At the r2SCAN+rVV10 level, β-HfNBr [R-3m] shows a bulk elastic modulus of 58 GPa. At the r²SCAN level, Y6As3P2Se [C2/m] shows an imaginary part of the dielectric constant due to interband transitions at 3 eV of 8.7 and an imaginary part of the dielectric constant due to interband transitions at 5 eV of 8.9. According to r²SCAN, AgIrF6 [R-3] has a m* of holes parallel to the (001) plane of 23 m0 and a c-axis hole effective mass of 8.6 m0. At the r2SCAN+rVV10 level, Tl2AgScCl6 [R-3] shows a calculated smallest same-k valence-to-conduction gap with SOC of 3.31 eV.